Calculated properties

a ferroelectric o-phase (Pca21) Hf<sub>0.5</sub>Zr<sub>0.5</sub>O<sub>2</sub> (001) layer between two grounded Ti-terminated TiN (111) contacts (8 cation planes thick, ordered alloy, at +1% biaxial strain, rock-salt TiN strained to fit the film, abrupt single-domain model, polarization counted from cubic fluorite) was studied in TASK on r2SCAN+rVV10 geometries (remark: the same calculation in r2SCAN+rVV10 missed its lab check; includes any change in the interface's bonding), where its Δφ<sub>Bn</sub> on switching P from pointing toward the electrode to pointing away from it equals 0.22 eV.
S<sub>N</sub>-Mg<sub>Ga</sub> in wurtzite GaN (P6<sub>3</sub>mc, No. 186) (charge 0, atom: Ga with 3 N at 1.91 to 1.92 Å and 1 S at 2.23 Å, 2.2 Å from the defect) was studied in HSE06 ΔSCF on r2SCAN geometries (remark: such values missed their lab check, which had only other elements), where its binding-energy shift of the Ga 2p photoemission peak from its position in the defect-free material equals 0.34 eV.
Zr(CH3O)(MeCp)2(CH3) adsorbed on Al-terminated D023-ZrAl3(110) was studied in rev-vdW-DF2, where its change in zero-point vibrational energy (ZPVE) upon adsorption equals 0.05 eV, its Bader charge on the adsorbate (net) equals -0.28 e, its adsorption-induced work function change at a coverage of one adsorbate per 2.45 nm² equals -0.77 eV and its upper end of the adsorbate's harmonic vibrational spectrum equals 3158 cm-1.
Within LAK on r2SCAN geometries, an O atom (bonded to 1 In, 2 Ga and 1 Zn; 3.27 Å from the defect) at interstitial H (charge -1; as a hydroxyl; nearest metals Zn at 2.4 Å, Ga at 2.4 Å, Ga at 2.4 Å, Ga at 2.5 Å and Ga at 2.7 Å) in amorphous In-Ga-Zn oxide (In:Ga:Zn = 1:4:1) (remark: such values missed their lab check; a learned potential made the glass; metals trap two of the electrons, and in HSE06 such forms are almost never as stable as charge +1; includes a lasting rearrangement of the glass) is found to have a ¹⁷O C_Q of -1.67 MHz.
P<sub>Te</sub>-As<sub>Te</sub> in cubic CdTe (charge +2, atom: P with 1 As at 2.34 Å and 3 Cd at 2.50 to 2.60 Å, part of the defect) was studied in HSE06 ΔSCF on r2SCAN geometries (remark: such values missed their lab check, which had only other elements), where its ΔE<sub>B</sub>(P 2p) relative to P_Te (q = -1) equals 1.63 eV.
Within HSE06, Si<sub>Hf</sub>-Si<sub>Hf</sub> in m-HfO<sub>2</sub> (total spin moment of 0 μB in the -2 charge state and 1 μB in the -3 charge state, with a metastable structure in the -2 charge state) (remark: a lower electronic state was found; one charge is never the lowest (negative U); the pair isn't bound at some charges; other motions may carry the capture; one vibration describes it poorly; the host also self-traps holes; from an extrapolated curve; such barriers missed their lab check, and real ones can be far lower) is found to have a hole capture barrier from Marcus theory (initial charge state -3) of 1.49 eV.
Within PBEsol, the band of the scissor of BH2 bonded to two Si (one mode per cell) at the reacting site after the step B2H6(g) → BH3* + BH3(g) (at the two atoms of one dimer (bare Si and bare Si)) on otherwise H-covered Si0.25Ge0.75(001)-2×1 (2.5 nm² cell) (remark: not checked against measurements; the product may have lower forms) is found to have an out-of-plane IR intensity per cell of 7.3 km/mol.
Within harmonic transition-state theory on rev-vdW-DF2, the elementary step SiHCl<sub>3</sub>* → SiCl<sub>3</sub>* + H* on the Si termination of NbSi<sub>2</sub>(10-12) at 16.3 nm⁻² F precoverage (lateral cell area: 1.53 nm²) (remark: this method missed its lab check on clean surfaces' barriers; the surface itself rearranges; the layer has a lower arrangement that the search missed; the barrier may be too high, as the path starts above the reactants' lowest state; the layer rearranges into a higher form than its reference, and a lower one may exist; may include a further rebuilding of the surface; may be too fast, as any rise to the separated fragments isn't counted) is found to have a log10(k<sub>f</sub>/s⁻¹) at 200 °C of -24.0, a log10(k<sub>f</sub>/s⁻¹) at 300 °C of -17.8 and a log10(k<sub>f</sub>/s⁻¹) at 400 °C of -13.4.
The recoil ejection of Cl from the surface of initially bare Si(100), with buckled dimers (p(2×2)), then modified (added HCl: 6.8 per nm²) (kick along the outward normal to the Cl atom, which has 1 Cl-Si bond to the surface and is outermost, 1.18 nm² cell at 0 K, one trajectory after a recoil of 4.811 eV) was studied in r2SCAN molecular dynamics, where its potential energy gained by the system at time 10.19 fs equals 0.51 eV, its potential energy gained by the system at time 22.07 fs equals 1.35 eV, its potential energy gained by the system at time 35.23 fs equals 2.02 eV, its potential energy gained by the system at time 57.23 fs equals 2.71 eV, its potential energy gained by the system at time 116.63 fs equals 3.34 eV and its potential energy gained by the system at time 233.23 fs equals 3.37 eV.
Within harmonic transition-state theory on optB88-vdW//rev-vdW-DF2, the breakup of surface-bound HCOOH into adsorbed HCO and OH fragments on the (110) face of molybdenum already carrying 2.7 CH<sub>2</sub>CHCH<sub>2</sub> per square nanometer (lateral cell area: 1.12 nm²) (remark: the same calculation in rev-vdW-DF2 missed its lab check on clean surfaces' barriers; any barrier to entering the layer is left out) is found to have a log10 of the reactive sticking coefficient at 300 °C, neglecting site blocking by the layer of 0.0.
Within r2SCAN+rVV10, one He atom on free-standing monolayer 1H-MoS2 with a vacancy of one Mo and all its six S neighbours (at the maximum of the minimum-energy path through the sheet) is found to have a perpendicular distance to the sheet mid-plane of 0.01 Å, an in-plane radial distance r from the defect center of 0.00 Å, a Bader charge on He of -0.06 e, a shortest distance between the guest He and the Mo atoms of the sheet of 3.14 Å, a pore expansion (mean in-plane displacement of the nearest atoms away from the guest) of 0.04 Å and a largest sheet-atom displacement of 0.08 Å.
Within r2SCAN ΔSCF, Sn<sub>Ga</sub>-C<sub>O</sub> in monoclinic Ga<sub>2</sub>O<sub>3</sub> (charge -1, on the O site with 4 Ga at 1.87 to 2.07 Å and the Ga site with 6 O at 1.94 to 2.07 Å, atom: Ga with 1 C at 1.93 Å and 5 O at 1.93 to 2.43 Å, 1.9 Å from the defect) (remark: such values missed their lab check, which had only other elements) is found to have a Ga 2p core-level shift relative to the same site in the perfect crystal of -1.05 eV, a Ga 2p XPS chemical shift vs. the mean of all gallium sites in the defect-free crystal of -1.09 eV, an initial-state component of the gallium 2p XPS chemical shift, referenced to the same crystallographic site in the defect-free host of -0.74 eV and a screening contribution to the Ga 2p binding-energy shift with respect to the corresponding site in the pristine crystal of -0.31 eV.
Within PBEsol on rescaled r2SCAN geometries, an unsupported (111) film with a thickness of 0.87 nm, made of orthorhombic TiSi<sub>2</sub> (Fddd, No. 70) (cell setting a shortest and c longest, 14 layers thick, Si termination top and bottom with the cut 0.28 Å above the next Si layer, ordered adsorbed Cl at 4.4 nm⁻² on the top side only, 300 K, current flowing along [10-1]) (remark: not checked against measurements) is found to have a width-normalised Sharvin conductance G<sub>Sh</sub>/W of 4.06 G₀/nm, a ballistic Landauer conductance per cross-sectional area G/A of 0.364 ×10¹⁵ S/m², a ballistic conductance per unit area normalised by its bulk value of 0.621 and a (σ/τ)/(σ/τ)_bulk at equal constant τ of 0.333.
HfO<sub>2</sub>:Sc (Pca2₁, 6.25% cation-site substitution, 1.56% of O sites vacant for charge balance) (polar-phase (001) in-plane lattice, ε<sub>∥</sub> = +1%, this phase in its lowest-energy epitaxial orientation, single quasirandom Hf<sub>30</sub>Sc<sub>2</sub>O<sub>63</sub> supercell) was studied in r2SCAN (remark: not checked against measurements), where its minimum pseudocubic lattice parameter equals 5.009 Å, its intermediate axis length of the pseudocubic unit cell equals 5.080 Å and its longest pseudocubic axis equals 5.292 Å.
Within r2SCAN+rVV10, a Pca2_1 Hf<sub>0.5</sub>Zr<sub>0.5</sub>O<sub>2</sub> (100) slab in vacuum (6 cation layers) (polar axis c, Hf and Zr in alternate planes, 1×2 cell, bare, doped with 1 Si for Hf per 51 Å² cell, dopants in the outermost cation layer at the face with the lower vacuum level before doping) (remark: not checked against measurements; the doped film is only metastable) is found to have a mean change on doping in the bond vectors of cation layer 1, counted from the face with the higher vacuum level before doping of 0.01 Å, a mean change on doping in the bond vectors of cation layer 2, counted from the face with the higher vacuum level before doping of 0.02 Å, a mean change on doping in the bond vectors of cation layer 3, counted from the face with the higher vacuum level before doping of 0.02 Å, a mean change on doping in the bond vectors of cation layer 4, counted from the face with the higher vacuum level before doping of 0.05 Å, a mean change on doping in the bond vectors of cation layer 5, counted from the face with the higher vacuum level before doping of 0.20 Å and a mean change on doping in the bond vectors of cation layer 6, counted from the face with the higher vacuum level before doping of 0.28 Å.
Within HSE06 ΔSCF on r2SCAN+rVV10 geometries, a Cl atom (in Cl3H3N2W; bonded to W; one of 3 alike) of the adsorbed product of the step N-WCl4* + N2H4 → N-WCl3(NHNH2)* + HCl (earlier: WCl5 binds at N-H and loses Cl as HCl) on (0001) face of beta-Si<sub>3</sub>N<sub>4</sub> bearing 6.0 NH<sub>2</sub> and 6.0 NH species per square nanometre (θ = 0.67 nm⁻²) (remark: not checked against measurements; the product may have lower forms) is found to have a Cl 2p3/2 binding energy minus that of Cl bonded to H in gaseous HCl of -5.25 eV.
Within r2SCAN+rVV10, a shorted capacitor of wurtzite Al0.75Y0.25N (0001) between Zr-ended ZrB2(0001) electrodes (8 cation planes thick, ordered alloy with zigzag chains of the rarer cation, AlB2-type ZrB2 strained to fit the film, abrupt single-domain model, planes counted from the interface that the polarization points away from) (remark: not checked against measurements; the electrode is strained by up to 5.6%) is found to have an average Bader charge of the cations in cation plane 7 of 2.28 e and an average Bader charge of the cations in cation plane 8 of 1.46 e.
An N atom (bonded to 3 H, and to Zr of the surface; donating an H bond to O) of intact adsorbed NH3 on hydroxylated m-ZrO<sub>2</sub>(-111) slab with 4.5 bridge-bonded OH per nm² of surface (θ = 0.75 nm⁻²) was studied in HSE06 ΔSCF on r2SCAN+rVV10 geometries (remark: not checked against measurements; a bond of the surface opens), where its E<sub>B</sub>(N 1s) − E<sub>B</sub>(N 1s of N bonded to 3 H in gas-phase NH<sub>3</sub>) equals -1.12 eV.
Within HSE06, H<sub>i</sub>-C<sub>Si</sub> in quartz (SiO<sub>2</sub>) (P3<sub>2</sub>21, No. 154) (total spin moment of 1 μB in the 0 charge state and 0 μB in the -1 charge state, with a metastable structure in the 0 charge state) (remark: one charge is never the lowest (negative U); such values missed their lab check) is found to have an emission FWHM at 0 K for hole capture in charge state -1 of 0.63 eV.
Within LAK on r2SCAN geometries, 4H-SiC (P63mc) doped with zinc to 1.3×10²¹ cm⁻³ (2.78% of the silicon sites) (neutral dopant in a periodic supercell, hexagonal site with 4 C neighbors, undoped r2SCAN lattice parameters, 3m site symmetry, without SOC) (remark: not checked against measurements; another form is close in energy, and other methods may prefer it; the valence band edge is ill-defined) is found to have a calculated centre of gravity of the minority-spin impurity band in the band gap above the top of the valence band of 0.51 eV, a calculated lowest energy of the in-gap impurity band in the minority-spin channel with respect to the valence band edge of 0.31 eV, a calculated height of the minority-spin in-gap dopant band top above the VB edge of 0.79 eV, a band filling of the minority-spin impurity states in the gap of 4 %, a fraction of the minority-spin in-gap impurity band localized on Zn of 17 % and a weight of the minority-spin in-gap impurity band on the neighbors of Zn of 40 %.
The solute Co on the (111) surface of Rh (Fm-3m) (unreconstructed, with the B step (close-packed, with a triangular microfacet), on the vicinal (332) surface with terraces 12.3 Å wide, one Co per 8.0 Å of step, with Co in place of a step-edge Rh atom) was studied in PBEsol, where its μ(Co) equals 1.9 Bohr magnetons.
The reaction Ca(HCOO)* + F* → Ca vacancy + CaF(HCOO)(g) at a top Ca atom (originally bonded to 7 F) on (111)-oriented CaF<sub>2</sub> surface (A = 1.52 nm² per surface cell) was studied in r2SCAN+rVV10 (remark: not checked against measurements), where its desorption energy (E<sub>des</sub>) of the etch product equals 5.98 eV.
A C atom (bonded to 3 H and Pt; C-Pt 2.06 Å; one of 2 alike) of intact adsorbed Pt(MeCp)Me3 on bare GaAs(110) surface (θ = 0.74 nm⁻²) was studied in PBEsol ΔSCF on r2SCAN+rVV10 geometries (remark: not checked against measurements; partly dissociated, with a bond stretched by over 18%; a charge-transfer final state, so the main line may lie higher), where its core-level C 1s binding-energy shift (relative to C bonded to 3 H and Pt in gaseous Pt(MeCp)Me3) equals -0.92 eV.
An O atom (bonded to 1 Zn at 1.97 Å and 3 Hf at 2.00 to 2.58 Å; 3.6 Å from the defect's centre; 1.6 Å into the amorphous HfO2 from the interface) at an O vacancy (charge +2; 1.1 Å into the amorphous HfO2 from the interface) in a stack of a-HfO<sub>2</sub>-coated a-InGa<sub>3</sub>Zn<sub>2</sub>O<sub>8</sub> was studied in PBEsol ΔSCF on HSE06 geometries (remark: atoms' shifts narrowly missed their lab check; one small model of the interface; includes a wider rearrangement of the stack), where its O 1s binding energy shift relative to the average inside the defect-free amorphous HfO<sub>2</sub> equals 0.55 eV, its initial-state O 1s CLS vs. the mean line of the defect-free a-HfO<sub>2</sub> interior equals 0.60 eV and its screening contribution to the O 1s binding-energy shift with respect to the average inside the a-HfO<sub>2</sub> without the defect equals -0.05 eV.
Within HSE06 on r2SCAN geometries, an O atom (bonded to 2 In and 2 Zn at 1.97 to 2.29 Å) in amorphous In-Ga-Zn-O (In:Ga:Zn = 4:1:1) (undefected host, quenched structure no. 5) (remark: such values missed their lab check; a learned potential made the glass; the sign means little, as η is near 1) is found to have a ¹⁷O C_Q of 1.98 MHz.
Within r2SCAN, interstitial hydrogen in amorphous indium antimony oxide (In:Sb = 5:1) (averaged across sites, E<sub>F</sub> at the CBM, relative to half the H<sub>2</sub> energy) (remark: a learned potential made the glass; not checked against measurements) is found to have an energy required to form the defect in charge state +1 of -1.37 eV and a ΔE<sub>f</sub> for q = -1, considering only hydridic H for q = -1 of 1.77 eV.
Within transition-state theory on r2SCAN+rVV10, the reaction Si-O + NH3 → Si-NH2 + H-O of one molecule with one Si-O bond in amorphous La<sub>2</sub>Si<sub>2</sub>O<sub>7</sub> network (local geometry of one site picked for a low-energy final state: 1.64 Å bond from the attacked Si (4 O ligands) to the leaving O (bound to 1 Si and 2 La, angles to the bond 86° and 165°)) (remark: not checked against measurements; a learned potential made the glass; other bonds change too; the search is unsure in glasses with a metal; includes the molecule's move from another atom, where it may react more easily; rough, as the saddle's unstable mode wasn't resolved; no tunnelling or back reaction) is found to have a log10 rate coefficient (s⁻¹, molecule already at the bond, 400 °C) of -9.0 and a log10 rate coefficient (s⁻¹, molecule already at the bond, 900 °C) of -0.1.
The point defect Sc<sub>Y</sub> in cubic Y<sub>2</sub>O<sub>3</sub> (lowest-energy configuration for each charge state) was studied in HSEsol (remark: not checked against measurements), where its defect relaxation volume for q = 0 equals -7.7 Å^3, its formation energy sensitivity to equibiaxial tensile strain in the (001) plane for the defect with charge 0, ∂E<sub>form</sub>/∂ε equals 74 meV/%, its strain sensitivity of the defect formation energy under [110] uniaxial tensile stress, signed minimum over orientations (q = 0) equals 22 meV/% and its rate of change of the formation energy with uniaxial-stress tensile strain along [110], q = 0, highest value over orientations equals 38 meV/%.
A C atom (bonded to O and 2 C) of intact adsorbed hexafluoroacetylacetone (enol) on a-Si<sub>2</sub>N<sub>2</sub>O whose surface holds 1.7 NH<sub>2</sub>, 3.4 OH and 3.4 NH per nm² (θ = 0.85 nm⁻²) was studied in r2SCAN ΔSCF on r2SCAN+rVV10 geometries (remark: not checked against measurements; one small patch, and a learned potential made the glass; the surface is metastable, as it has a lower form; at best metastable, as a reacted form is lower), where its XPS chemical shift of C 1s referenced to C bound to O and 2 C in gaseous Hhfac, with bond lengths to heavy atoms of 1.23, 1.43 and 1.54 Å equals -2.40 eV, its initial-state part of the C 1s shift (relative to C bonded to O and 2 C in gaseous Hhfac, 1.23, 1.43 and 1.54 Å from its heavy neighbours) equals -1.29 eV and its final-state (screening) part of the C 1s shift (relative to C bonded to O and 2 C in gaseous Hhfac, 1.23, 1.43 and 1.54 Å from its heavy neighbours) equals -1.11 eV.
gaseous ZrClBr3 (name: tribromochlorozirconium) was studied in G0W0@ωB97X-D3(BJ)//ωB97X-D3(BJ) (remark: not checked against measurements), where its binding energy of occupied level 1, counted from the highest, with levels of like energy grouped equals 11.1 eV, its binding energy of occupied level 2, counted from the highest, with levels of like energy grouped equals 11.9 eV, its binding energy of occupied level 3, counted from the highest, with levels of like energy grouped equals 12.4 eV, its binding energy of occupied level 4, counted from the highest, with levels of like energy grouped equals 12.8 eV, its binding energy of occupied level 5, counted from the highest, with levels of like energy grouped equals 12.8 eV and its binding energy of occupied level 6, counted from the highest, with levels of like energy grouped equals 13.5 eV.
A Zn atom (bonded to 4 O; 3.57 Å from the defect) at an O vacancy holding two H (charge 0; as two H on metals; the missing O was bonded to 1 In and 3 Zn; nearest metals Zn at 1.8 Å, In at 1.8 Å, Zn at 2.2 Å, Zn at 2.7 Å and In at 3.2 Å) in amorphous In-Zn-O with In:Zn = 1:2 was studied in LAK on r2SCAN geometries (remark: such values missed their lab check; a learned potential made the glass), where its electric quadrupole interaction constant C_Q(⁶⁷Zn) equals 27.3 MHz.
Within G0W0@ωB97X-D3(BJ)//ωB97X-D3(BJ), gaseous Mo(CO)2(PH3) (name: dicarbonyl(phosphine)molybdenum) (remark: not checked against measurements) is found to have a binding energy of occupied level 1, counted from the highest, with levels of like energy grouped of 7.2 eV, a binding energy of occupied level 2, counted from the highest, with levels of like energy grouped of 7.3 eV, a binding energy of occupied level 3, counted from the highest, with levels of like energy grouped of 7.6 eV, a binding energy of occupied level 4, counted from the highest, with levels of like energy grouped of 11.5 eV, a binding energy of occupied level 5, counted from the highest, with levels of like energy grouped of 13.5 eV and a binding energy of occupied level 6, counted from the highest, with levels of like energy grouped of 13.7 eV.